Compound, System, Method, Remark, Thermodynamic energy threshold E_thr at 0 K [eV]
gas-phase dissociative ionization e⁻ + MnCp(CO)(NCMe) → Mn(CO)(NCMe)⁺ (rearranged) + Cp + 2 e⁻, NCMe: acetonitrile, PBE0-D3(BJ)//ωB97X-D3(BJ), not checked against measurements; a ground state's spin is unsure, 8.36
the gas-phase ion-pair formation e⁻ + Te(NEtMe)2 → Te(NEtMe)⁻ + NEtMe⁺ (rearranged) + e⁻, -, ωB97M-V//ωB97X-D3(BJ), not checked against measurements, 5.25
gas-phase DI process e⁻ + Cr(CO)5(OH2) → 2e⁻ + Cr(CO)4(OH2)⁺ + CO, -, r²SCAN-D4//ωB97X-D3(BJ), not checked against measurements; the double hybrid and the other functionals disagree; a ground state's spin is unsure, 9.17
the gas-phase dissociative electron attachment e⁻ + Zr(NMe2)2 → Zr(NMe2) + NMe2⁻, -, CCSD(T)//ωB97X-D3(BJ), not checked against measurements; a ground state's spin is unsure, 3.33
gas-phase dissociative electron attachment e⁻ + Sn(hmds)(OH) → Sn(OH)⁻ + hmds, hmds: bis(trimethylsilyl)amido, PBE0-D3(BJ)//ωB97X-D3(BJ), not checked against measurements, 2.52
gas-phase dissociative ionization e⁻ + PdCp(NH2) → Pd(NH2)⁺ + Cp + 2 e⁻, -, CCSD(T)//ωB97X-D3(BJ), not checked against measurements; a large triples correction, 10.45
gas-phase dissociative ionization e⁻ + ScCl2(NMe2) → ScCl(NMe2) + Cl⁺ + 2 e⁻, -, ωB97M-V//ωB97X-D3(BJ), not checked against measurements, 18.37
gas-phase ion-pair formation e⁻ + SeMe(tBu) → SeMe⁻ + tBu⁺ + e⁻, -, r²SCAN-D4//ωB97X-D3(BJ), not checked against measurements, 7.33
the gas-phase ion-pair formation e⁻ + AlMe2(dmp) → AlMe2⁻ + dmp⁺ (rearranged) + e⁻, dmp: 3-dimethylaminopropyl, CCSD(T)//ωB97X-D3(BJ), not checked against measurements, 8.41
gas-phase dissociative ionization e⁻ + Sc(NH2)(NEtMe)2 → Sc(NH2)(NEtMe)⁺ (rearranged) + NEtMe + 2 e⁻, -, r²SCAN-D4//ωB97X-D3(BJ), not checked against measurements, 8.69
gas-phase DEA of the β-diketonate compound Mn(OH)(acac) to Mn(OH)⁻ plus a neutral acetylacetonate radical, acac: acetylacetonato, B2GP-PLYP-D3(BJ)//ωB97X-D3(BJ), not checked against measurements, 3.64
the gas-phase dissociative ionization e⁻ + Co(C2Me2)(CO)2(NO) → Co(C2Me2)(CO)2⁺ + NO + 2 e⁻, C2Me2: 2-butyne, ωB97M-V//ωB97X-D3(BJ), not checked against measurements; far from the other functionals; spin-contaminated, 7.34
the gas-phase dissociative ionization e⁻ + GaMe3(thf) → GaMe3 + THF⁺ + 2 e⁻, thf: tetrahydrofuran, ωB97M-V//ωB97X-D3(BJ), not checked against measurements, 9.85
gas-phase dissociative electron attachment e⁻ + VPhCl3 → VPhCl2⁻ + Cl, -, r²SCAN-D4//ωB97X-D3(BJ), not checked against measurements, 1.51
gas-phase dissociative ionization e⁻ + Me2S2 → SMe⁺ (rearranged) + SMe + 2 e⁻, parent molecule: dimethyl disulfide, ωB97M-V//ωB97X-D3(BJ), not checked against measurements, 10.59
gas-phase dissociative ionization e⁻ + ScH(OiPr)2 → ScH(OiPr) + OiPr⁺ (rearranged) + 2 e⁻, -, r²SCAN-D4//ωB97X-D3(BJ), not checked against measurements, 10.62